1. Al8Cu3Pt [C222, no. 21], -2% isotropic strain within the (100) plane: RPBE electronic density of states near the Fermi level (within about 0.4 eV) 0.387 states/eV per atom
2. ordered Zr0.5Ti0.5Si2 [C2/m, no. 12], +1.6% isotropic strain within the (100) plane: vdW-DF-cx electronic density of states near the Fermi level (within about 0.4 eV) 0.281 states/eV per atom
3. Ga3In3N4As2 [P3m1, no. 156]: LDA+SOC electronic density of states near the Fermi level (within about 0.4 eV) 0.163 states/eV per atom
4. ordered MoSi0.5Ge1.5 [Pm, no. 6], at 10 GPa: PBE electronic density of states near the Fermi level (within about 0.4 eV) 0.128 states/eV per atom
5. Mo3NbS8 [Imm2, no. 44], -2.4% strain along [100], no Poisson relaxation: GFN1-xTB (tight binding) electronic density of states near the Fermi level (within about 0.4 eV) 0.302 states/eV per atom, energy difference ΔE with respect to the unstrained lattice 4.326 meV per atom, applied uniaxial stress (σ > 0 for tension) -3.704 GPa
6. Mo3ReS6Se2 [P3m1], +1.5% shear strain between [1-100] and [11-20]: GFN1-xTB (tight binding) electronic density of states near the Fermi level (within about 0.4 eV) 0.248 states/eV per atom, energy difference ΔE with respect to the unstrained lattice 0.413 meV per atom, stress in shear 0.504 GPa
7. Si8C7Ge [Pm, no. 6], +2% isotropic strain within the (100) plane: r2SCAN electronic density of states near the Fermi level (within about 0.4 eV) 0.069 states/eV per atom
8. MoW2VSi8 [P2/m, no. 10], +2% isotropic strain within the (010) plane: PBE electronic density of states near the Fermi level (within about 0.4 eV) 0.269 states/eV per atom, energy difference ΔE with respect to the unstrained lattice 16.67 meV per atom, half-trace of the in-plane stress tensor (compression negative) 9.487 GPa
9. ordered MoSe0.75Te1.25 [Pm, no. 6], +1% isotropic strain within the (001) plane: PBE+D3(BJ) electronic density of states near the Fermi level (within about 0.4 eV) 0.354 states/eV per atom, energy difference ΔE with respect to the unstrained lattice 2.194 meV per atom, half-trace of the in-plane stress tensor (compression negative) 1.560 GPa
10. WGeSi [Cm, no. 8], +1.6% uniaxial strain parallel to [001]: PBE electronic density of states near the Fermi level (within about 0.4 eV) 0.205 states/eV per atom
11. zeta phase Zn13Fe, [100], [010] shear strain component = +3%: PBEsol electronic density of states near the Fermi level (within about 0.4 eV) 0.297 states/eV per atom, energy difference ΔE with respect to the unstrained lattice 2.591 meV per atom, stress in shear 1.988 GPa
12. Si6C5Ge [Cm], +1.2% biaxial strain in the (001) plane: PBE electronic density of states near the Fermi level (within about 0.4 eV) 0.078 states/eV per atom, energy difference ΔE with respect to the unstrained lattice 3.742 meV per atom, half-trace of the in-plane stress tensor (compression negative) 4.625 GPa
13. CdMn [Pm-3m, no. 221]: LDA electronic density of states near the Fermi level (within about 0.4 eV) 0.716 states/eV per atom, largest local spin magnetic moment μ_spin 3.669 Bohr magnetons
14. CoW4P [P4/mcc, no. 124], in the Nb4CoP lattice: LDA electronic density of states near the Fermi level (within about 0.4 eV) 0.627 states/eV per atom
15. ZnCuO2 [P4/nmm, no. 129]: revPBE electronic density of states near the Fermi level (within about 0.4 eV) 0.296 states/eV per atom
16. ordered Ta0.5Nb0.5Co2 [P-6m2, no. 187], -0.8% isotropic strain within the (0001) plane: PBE electronic density of states near the Fermi level (within about 0.4 eV) 1.486 states/eV per atom, spin polarisation of the electronic states near the Fermi level -6.38 %, largest local spin magnetic moment μ_spin 0.478 Bohr magnetons, energy difference ΔE with respect to the unstrained lattice 2.444 meV per atom, half-trace of the in-plane stress tensor (compression negative) -3.018 GPa